Simulation summary

Q: What does HSE06 on r2SCAN geometries give for an O atom (bonded to 2 Ga and 1 Zn; 2.73 Å from the defect) at an O vacancy with one H 2.4 Å away (charge -1; as H on metal; the missing O was bonded to 1 Ga and 3 Zn; the metals nearest to the vacant site are Zn at 1.6 Å, Ga at 1.8 Å, Zn at 2.0 Å, Zn at 2.5 Å and Zn at 3.5 Å) in amorphous ternary oxide containing gallium and zinc in a mole ratio of 1 to 2 (remark: such values missed their lab check; a learned potential made the glass; metals trap two of the electrons, and in HSE06 such forms are almost never as stable as charge +1)?
A: The ¹⁷O NMR quadrupolar coupling parameter C_Q is 5.37 MHz.

Q: What does r2SCAN give for an O atom (bonded to 2 In and 1 Ga; 3.05 Å from the defect) at interstitial H (charge -1; as a hydroxyl; nearest metals Ga at 2.5 Å, Ga at 2.6 Å, In at 2.9 Å, In at 3.1 Å and Ga at 3.3 Å) in amorphous ternary oxide containing indium and gallium in a mole ratio of 1 to 2 (remark: such values missed their lab check; a learned potential made the glass; it may ionize in a larger cell; metals trap two of the electrons, and in HSE06 such forms are almost never as stable as charge +1)?
A: The ¹⁷O NMR quadrupolar coupling parameter C_Q is -4.43 MHz and the quadrupolar asymmetry is 0.79.